{"compound": "Si0.5Ge0.5(100), with OH on each dimer's Si and H on its Ge, on alternate sides of the row versus amorphous SiO2 with 4.1 OH per nm²", "system": "initial uptake of tricarbonyl(trimethylenemethane)ruthenium with no inhibitor, precursor partial pressure 10 Pa", "method": "transition-state theory on rev-vdW-DF2//r2SCAN+rVV10 (no better than guessing on published processes)", "remark": "this method missed its lab check on sticking probabilities; first steps on ideal surfaces, not a film's selectivity; one patch of a glass that a learned potential made; the limits are for a further step that takes 1 s or no time; the reference surface relaxed to a lower form; the slab has a lower form; this approach missed its lab check on selectivity; uptake on hydroxylated SiGe is rough", "lower limit of log10 of the uptake rate on hydroxylated SiGe over that on SiO2 (150 °C)": -4.5, "lower limit of log10 of the uptake rate on hydroxylated SiGe over that on SiO2 (250 °C)": -6.3, "lower limit of log10 of the uptake rate on hydroxylated SiGe over that on SiO2 (350 °C)": -6.4, "upper limit of log10 of the uptake rate on hydroxylated SiGe over that on SiO2 (150 °C)": -2.8, "upper limit of log10 of the uptake rate on hydroxylated SiGe over that on SiO2 (250 °C)": -0.1, "upper limit of log10 of the uptake rate on hydroxylated SiGe over that on SiO2 (350 °C)": 2.0}